Computed values

Task: estimate the r2SCAN+rVV10 result for amorphous As16Ge14Se70 (remark: a learned potential made the glass).
Answer: average BEC of As 1.83 e, average BEC of Ge 2.47 e and average BEC of Se -0.91 e

Task: estimate the r2SCAN+rVV10 result for amorphous Si73B27 oxide (remark: a learned potential made the glass; the cells have voids).
Answer: average BEC of B 2.21 e, average BEC of O -1.57 e and average BEC of Si 3.19 e

Q: What does r2SCAN+rVV10 give for amorphous Bi0.59Nb0.41O1.91 (remark: a learned potential made the glass)?
A: The average BEC of Bi is 4.40 e, the average BEC of Nb is 5.79 e and the average BEC of O is -2.58 e.

Q: What does r2SCAN+rVV10 give for amorphous Ge0.21Si0.18S0.61 (remark: a learned potential made the glass)?
A: The average BEC of Ge is 2.06 e, the average BEC of S is -1.45 e and the average BEC of Si is 2.50 e.

Task: estimate the r2SCAN+rVV10 result for amorphous Zn0.64In0.22Zr0.14O1.25 (remark: a learned potential made the glass).
Answer: average BEC of In 3.24 e, average BEC of O -2.22 e, average BEC of Zn 2.13 e and average BEC of Zr 5.02 e

Task: estimate the r2SCAN+rVV10 result for amorphous Al55La29Nb16 oxide (remark: a learned potential made the glass).
Answer: average BEC of Al 2.80 e, average BEC of La 4.11 e, average BEC of Nb 5.17 e and average BEC of O -2.14 e

Q: What does r2SCAN+rVV10 give for amorphous silicon boron oxynitride (B/(Si+B) = 0.42, N/(N+O) = 0.36) (remark: a learned potential made the glass)?
A: The average BEC of B is 2.07 e, the average BEC of N is -1.99 e, the average BEC of O is -1.70 e and the average BEC of Si is 3.21 e.

Q: What does r2SCAN+rVV10 give for amorphous Si0.6B0.26Al0.14O1.8 (remark: a learned potential made the glass)?
A: The average BEC of Al is 2.66 e, the average BEC of B is 2.22 e, the average BEC of O is -1.59 e and the average BEC of Si is 3.20 e.